PET-OMat-S (machine-learned potential) predicts that the ordered LiCl<sub>0.5</sub>I<sub>0.5</sub>(11-20) surface (R-3m) (slab thickness = 6.0 Å) has a surface formation energy of 0.19 J m⁻².

DFT (r2SCAN) gives the NiAl(11-20) surface (R-3m) (slab thickness = 6.8 Å) a surface formation energy of 1.92 J m⁻².

B3LYP gives the Ca<sub>2</sub>Ti<sub>2</sub>MnO<sub>8</sub>(110) surface (C2/m) (slab thickness = 15.6 Å) an electron affinity (EA) of 2.86 eV.

DFT-PBEsol predicts that the PtCu<sub>2</sub>Al<sub>2</sub>(001) surface (C2/m) (slab thickness = 4.5 Å) (remark: doubtful: it includes the strain energy of another functional's geometry) has a surface formation energy of 1.73 J m⁻².